Calculated properties

With r2SCAN, we obtain for Ca6Sn2O in P-3m1 a Pugh's ductility index (B/G) of 1.41, a longitudinal acoustic velocity of 4.83 km/s, a shear wave velocity of 2.92 km/s, a Debye-averaged speed of sound of 3.22 km/s, a Debye temperature of 322 K and a minimum phonon thermal conductivity of 0.67 W/mK.